DFT results

Within PBEsol ΔSCF on r2SCAN+rVV10 geometries, a surface O atom (bonded to H and Si, and to Ga of the adsorbate; donating an H bond to O; 0.1 Å below the adsorbate-free surface's top heavy atom) beside intact adsorbed GaCl3 on amorphous SiO2 with 4.1 OH groups/nm² (surface coverage 0.69 nm⁻²) (remark: its lab check passed, but had no case like this; one small patch, and a learned potential made the glass; the surface is metastable, as it has a lower form) is found to have an O 1s binding energy (referenced to the vacuum level of the adsorbate-free surface, calibrated to one measured line) of 538.94 eV and an O 1s binding energy shift relative to the substrate peak of 0.78 eV.